DFT results

alpha-quartz silicon(IV) oxide, copper in an interstitial position, charge +1, atom: O with 2 Si at 1.66 to 1.67 Å and 1 Cu at 1.91 Å, 1.9 Å from the defect
functional: r2SCAN
ground-state q_Bader(O): -1.58 e
shift in the QTAIM atomic charge of O from its value in the defect-free crystal: 0.05 e